Simulation summary

## bcc Mo Σ17 (1 $\bar{5}$ 5)/($\bar{7}$ $\bar{1}$ 1) asymmetric grain boundary (61.9°) with interstitial O, stability rank 7 (of 60 sites, from the most stable down) by ML interatomic potential, 0.71 solute atoms per nm² of area
r2SCAN results
remark: the solute changed the boundary's structure
d$_{min}$(O-Mo): 2.13 Å
Bader partial charge on the O solute: -1.25 e
volume of the Voronoi polyhedron around the O solute: 11.5 Å3